First-principles data

PBEsol gives cubic LiZrPtIn (F-43m, cubic) ((001) plane strained biaxially by -1%) a ΔE vs. the undeformed cell of 1.914 meV/atom and an average in-plane stress (tensile positive) of -1.772 GPa.

PET-MAD-S 1.6 (machine-learned potential) predicts that zinc-blende BP (F-43m, cubic) (+1% strain applied along the [110] axis) has a ΔE vs. the undeformed cell of 1.388 meV/atom and a stress along the uniaxial loading direction (positive for tension) of 3.697 GPa.

r²SCANh gives trigonal In3Al3NP5 (P3m1, trigonal) (+1% strain applied along the [1-100] axis) a ΔE vs. the undeformed cell of 0.865 meV/atom and a stress along the uniaxial loading direction (positive for tension) of 1.264 GPa.

HSE06 predicts that orthorhombic In2S (Cmcm, orthorhombic) ((001) plane strained biaxially by -1.5%) (remark: doubtful) has a ΔE vs. the undeformed cell of 4.262 meV/atom.

PET-MAD-S 1.6 (machine-learned potential) predicts that tetragonal GaAlN2 (P4/nmm, tetragonal) (sheared by +4.5% between the [110] and [001] axes) has a ΔE vs. the undeformed cell of 14.34 meV/atom and a shear stress σ_s of 11.60 GPa.

PET-OMat-S (machine-learned potential) predicts that monoclinic Au3Sn6BiSb2 (C2/m, monoclinic) (+1.5% strain along [001], no Poisson relaxation) has a ΔE vs. the undeformed cell of 1.623 meV/atom and a stress along the uniaxial loading direction (positive for tension) of 1.277 GPa.

r²SCAN+rVV10 gives monoclinic Ag2Al2SSe3 (C2, monoclinic) (+3.6% strain applied along the [100] axis) a ΔE vs. the undeformed cell of 4.103 meV/atom and a stress along the uniaxial loading direction (positive for tension) of 1.628 GPa.

r2SCAN predicts that wurtzite BeS (P6_3mc, hexagonal) (under biaxial strain of +2% in the (0001) plane, other dimensions fixed) has a ΔE vs. the undeformed cell of 8.405 meV/atom and an average in-plane stress (tensile positive) of 4.591 GPa.

r2SCAN gives rhombohedral Mg2HfTiO6 (R3, rhombohedral) (+1.5% strain along [0001], no Poisson relaxation) a ΔE vs. the undeformed cell of 2.162 meV/atom and a stress along the uniaxial loading direction (positive for tension) of 4.263 GPa.

rSCAN predicts that cubic Sc3AlN4 (Pm-3m, cubic) (under biaxial strain of +4.5% in the (001) plane, other dimensions fixed) has a ΔE vs. the undeformed cell of 60.64 meV/atom and an average in-plane stress (tensile positive) of 18.14 GPa.

PBEsol gives LaCu4In (F-43m) (+2% biaxial strain in the (001) plane, other dimensions held) a ΔE vs. the undeformed cell of 8.863 meV/atom and an average in-plane stress (tensile positive) of 4.159 GPa.

PBEsol predicts that orthorhombic Cs2SnBrCl3I2 (Fmm2, orthorhombic) (under biaxial strain of +3% in the (100) plane, other dimensions fixed) has a ΔE vs. the undeformed cell of 4.587 meV/atom and an average in-plane stress (tensile positive) of 0.625 GPa.

r2SCAN predicts that monoclinic BaAg2SnS2Se2 (C2, monoclinic) (under biaxial strain of +2% in the (001) plane, other dimensions fixed) has a ΔE vs. the undeformed cell of 4.788 meV/atom and an average in-plane stress (tensile positive) of 1.342 GPa.

PBEsol predicts that rhombohedral CsSbCl6 (R-3, rhombohedral) (under biaxial strain of +2.4% in the (0001) plane, other dimensions fixed) has a ΔE vs. the undeformed cell of 1.370 meV/atom and an average in-plane stress (tensile positive) of 0.274 GPa.

SG4 predicts that rhombohedral KTlI2 (R3m, rhombohedral) (+4.5% strain along [11-20], no Poisson relaxation) has a ΔE vs. the undeformed cell of 4.308 meV/atom and a stress along the uniaxial loading direction (positive for tension) of 0.704 GPa.

PET-OMAD-S (machine-learned potential) predicts that monoclinic GaAl3As2PSb (Pm, monoclinic) ((001) plane strained biaxially by -0.5%) has a ΔE vs. the undeformed cell of 0.490 meV/atom and an average in-plane stress (tensile positive) of -0.675 GPa.